DFT results

AlGa7As8 in F-43m, point defect F_i, chemically ordered alloy by DD-RSH-CAM → d_min(F–Al), q = +1 1.74 Å, d_min(F–Al), q = -1 1.81 Å